Simulation summary

PtNiGe₂(100) surface (Pmn2₁), d_slab = 3.6 Å by DFT-PBEsol -> surface energy γ 1.18 J m-2